Computed values

| crystal | space group | case | functional | remark | result |
|---|---|---|---|---|---|
| beta-Ga2O3 | C2/m | Rh on Ga's site, on the Ga site with 6 O neighbours at a mean 2.00 Å, net spin 2 μB at charge +2 and 1 μB at charge +1 | DD-r²SCAN | the host also self-traps holes; such barriers missed their lab check, and real ones can be far lower | classical capture barrier from the configuration-coordinate curves (hole capture at charge +1) 0.00 eV; Marcus capture barrier (hole capture at charge +1) 0.00 eV |
| wurtzite GaN | P63mc | As on N's site next to interstitial Ga, in its lowest form at each charge | DD-r²SCAN | not checked against measurements | lowest principal value of the elastic dipole (positive if it expands the crystal) (charge +1, Fermi level at the valence band top) 40.9 eV; middle principal value of the elastic dipole (positive if it expands the crystal) (charge +1, Fermi level at the valence band top) 43.8 eV; highest principal value of the elastic dipole (positive if it expands the crystal) (charge +1, Fermi level at the valence band top) 60.7 eV |